DFT results

third transition state in the aqueous cleavage of the In-O bond of InCl2(H2O)-OIn(OH)2(H2O) (a cluster model of In2O3) by H2O2, with the O-O bond of H2O2 kept intact, 3 further explicit waters, etchant at 1 mol/L, a path on which the metal first binds the new group; at this point: In-O breaks by ωB97M-V/SMD//B3LYP-D4 -> In-O WBO (bond to leaving group) 0.07, IAO charge on the central In atom 1.31 e, IAO charge q(O) of the leaving atom -0.90 e